First-principles data

ScBN2 (Cmm2), on the lattice of AlBN2 by r2SCAN+rVV10 → near-Fermi-level density of states (DOS, window half-width ≈ 0.2 eV) 0.182 states/eV per atom, mean magnitude of the group velocity on the Fermi surface 5.244 10⁵ m/s
PdHg2Zn (Pmm2), +3% biaxial strain in the (001) plane by optB88-vdW → near-Fermi-level density of states (DOS, window half-width ≈ 0.2 eV) 0.340 states/eV per atom, average in-plane normal stress (+ tensile, − compressive) 1.048 GPa
RuPtAgAl (F-43m) by GGA-PBEsol → near-Fermi-level density of states (DOS, window half-width ≈ 0.2 eV) 0.925 states/eV per atom, mean magnitude of the group velocity on the Fermi surface 3.341 10⁵ m/s, Hill-averaged shear modulus GH 55.79 GPa, Young's modulus (Voigt–Reuss–Hill average) 153.6 GPa, elastic constant C11 240.3 GPa, elastic constant C12 189.6 GPa
SrSnNbTiO6 (F-43m) by GGA-PBEsol → near-Fermi-level density of states (DOS, window half-width ≈ 0.2 eV) 0.269 states/eV per atom
GeSiCSn (Pmn21) by GGA-PBEsol → near-Fermi-level density of states (DOS, window half-width ≈ 0.2 eV) 0.277 states/eV per atom
TiTaSiGe (Pmm2), -1.6% biaxial strain in the (010) plane by GGA-PBEsol → near-Fermi-level density of states (DOS, window half-width ≈ 0.2 eV) 0.476 states/eV per atom, ΔE vs. the undeformed cell 5.004 meV/atom, average in-plane normal stress (+ tensile, − compressive) -3.344 GPa
Cu2NF (P-4m2), at 15 GPa by WC → near-Fermi-level density of states (DOS, window half-width ≈ 0.2 eV) 0.298 states/eV per atom, mean magnitude of the group velocity on the Fermi surface 3.690 10⁵ m/s
SnVS4, two-dimensional structure by GGA-PBE → near-Fermi-level density of states (DOS, window half-width ≈ 0.2 eV) 0.423 states/eV per atom, spin polarization P close to the Fermi level 70.58 %, maximum site-projected spin moment 0.806 Bohr magnetons